DFT (r2SCAN) gives InSiS3 (P-31m) a clamped-ion permittivity ε∞ computed with the r2SCAN functional of 5.85. DFT (r2SCAN) predicts that Ca6TiO8 (calcium titanium oxide) (Fm-3m) has a clamped-ion permittivity ε∞ computed with the r2SCAN functional of 3.59.